At the DFT-PBEsol level, MgZnSe2 (space group P-6m2) (+2% uniaxial strain along [0001]) shows a min. optical phonon freq. at Γ (imag. as negative) of -119.5 cm-1.

At the DFT (LDA) level, NiAs-type TiSb (space group P63/mmc) shows a min. optical phonon freq. at Γ (imag. as negative) of 145.7 cm-1.

According to MEAM (force field), Ni3FeMn2 (space group P4/mmm) has a min. optical phonon freq. at Γ (imag. as negative) of 78.08 cm-1.

At the WC level, BiAu5 (space group P2/m) shows a min. optical phonon freq. at Γ (imag. as negative) of 55.15 cm-1.

At the DFT (LDA) level, SnSSe (space group P63mc) (+3% biaxial strain in the (0001) plane) shows a min. optical phonon freq. at Γ (imag. as negative) of 28.27 cm-1.

According to PET-MAD-S 1.6 (machine-learned potential), LiAgAl2Se4 (space group I-42m) has a min. optical phonon freq. at Γ (imag. as negative) of 59.98 cm-1.

At the MACE-MPA-0 (machine-learned potential) level, Cr2Ni2AgAu3 (space group Fmmm) shows a min. optical phonon freq. at Γ (imag. as negative) of 30.35 cm-1.

At the rVV10 level, C2H2BClF3N (space group P-1) shows a min. optical phonon freq. at Γ (imag. as negative) of 37.60 cm-1.